Computed values

ABC-type thermal ALD of Mo on Mo(110) (A = Mo(CO)6, B = CH3CH2I, C = H2), doses: 10 Pa for 2 s then 100 Pa for 10 s then 100 Pa for 10 s, with 5 s purges by a mean-field microkinetic model on optB88-vdW//rev-vdW-DF2 (worse than guessing on published processes) (remark: this model missed its lab check; the model has no sink for the precursor's carbon, so any that stays limits growth; saturation is unsure, as dense layers rebuild the surface; unlimited, CVD-like growth from an endless supply of gas, with solid C favoured) -> net growth per cycle (GPC) of Mo at 200 °C 310 atoms/nm², net growth per cycle (GPC) of Mo at 400 °C 7400 atoms/nm²